Simulation summary

r2SCAN+rVV10 run on GaN(0001) with 75% NH2 and 25% NH3 on the top-layer Ga sites, surface N atom (bonded to 3 H and Ga; donating 2 H bonds to N, donating an H bond to O; 0.1 Å below the adsorbate-free surface's top heavy atom) beside reacted HCOOH (split into CHO2 (with no bond to the surface) and H (on N)), coverage = 0.95/nm2 (remark: the slab has an unscreened polarization field; other products may be lower) finished: length of the shortest nitrogen–hydrogen bond = 1.02 Å, longest N-H bond distance = 1.05 Å, bond distance R(N–Ga) = 1.97 Å, r(H···N) of the shortest donated H-bond = 1.86 Å, r(H···O) as hydrogen-bond donor = 1.67 Å
r2SCAN+rVV10 run on NH2- and H-passivated Si(100)-2×1 (one of each per dimer, NH2 lining one side of the row and H the other), surface N atom (bonded to 2 H, and to Si of the adsorbate; donating an H bond to N; 1.3 Å above the adsorbate-free surface's top heavy atom) beside reacted Si2H6 (split into H5NSi (with NH2 from the slab, with no bond to the surface) and SiH3 (on Si)), coverage = 0.85/nm2 (remark: other products may be lower) finished: length of the shortest nitrogen–hydrogen bond = 1.01 Å, longest N-H bond distance = 1.02 Å, length of the N-Si bond to the adsorbed species = 1.72 Å, r(H···N) as hydrogen-bond donor = 2.14 Å
r2SCAN+rVV10 run on hydroxyl-terminated wurtzite ZnO(0001) with bridging OH at a surface density of 5.6 nm⁻², N atom (bonded to 2 H and N, and to Zn of the surface; donating an H bond to O; one of 2 alike) of intact adsorbed N2H4, coverage = 0.92/nm2 (remark: the slab has an unscreened polarization field; a bond of the surface opens) finished: length of the shortest nitrogen–hydrogen bond = 1.02 Å, longest N-H bond distance = 1.06 Å, r(N-N) = 1.46 Å, N–Zn(surf) bond length = 2.16 Å, r(H···O) as hydrogen-bond donor = 1.67 Å, height z (z = 0 at the top heavy atom of the adsorbate-free surface) = 0.6 Å
r2SCAN+rVV10 run on AlN(10-10) surface with every topmost Al capped by one NH2 and every topmost N by one H, surface N atom (bonded to 3 H and Al; donating 2 H bonds to Cl, donating an H bond to N; 0.1 Å above the adsorbate-free surface's top heavy atom) beside the adsorbed product of the step N-H* + TiCl4 → N-TiCl3* + HCl, coverage = 1.08/nm2 (remark: the product may have lower forms) finished: length of the shortest nitrogen–hydrogen bond = 1.03 Å, longest N-H bond distance = 1.04 Å, bond distance R(N–Al) = 1.94 Å, r(H···Cl) of the shortest donated H-bond = 2.23 Å, r(H···N) as hydrogen-bond donor = 1.95 Å